Simulation summary

Within GGA-PBEsol, Pt3Sc2Ca (P4/mmm) (-1.5% [001] uniaxial strain) is found to have a density of states within about 0.2 eV of the Fermi energy of 0.544 states/eV per atom, an elastic strain energy of 1.115 meV/atom and a σ (uniaxial, tension positive) of -1.598 GPa.

Within GW (G0W0 from HSE06), K4NaLiB2P4 (Cm) is found to have a theoretical direct gap E_g,dir of 3.436 eV and a median optical transition energy of 6.310 eV.